{"formula": "the product complex of the gas-phase protolysis ZrHF3 + H2 → ZrH2F2 + HF", "case": "singlet", "xc": "ωB97X-D3(BJ)", "length of the Zr–F bond that is cleaved in the reaction [Å]": 2.46, "Mayer bond order of the Zr–F bond broken in the reaction": 0.19, "H···H separation for the bond broken by the reaction [Å]": 3.32, "Mayer index for the H–H bond that undergoes scission": 0.00, "distance between the Zr and H atoms that become bonded in the reaction [Å]": 1.85, "Zr-H Mayer bond order (bond formed by the reaction)": 0.97}